Calculated properties

Compound  System  Theory  Product-state length of the new Cl-Sc bond [Å]
(100) ScF₃ at the fivefold site  ligand transfer F* + AlCl(CH3)2 → Cl* + AlF(CH3)2, which hands Cl to a top Sc atom (originally bonded to 5 F), 1.62 nm² cell  r2SCAN+rVV10  2.66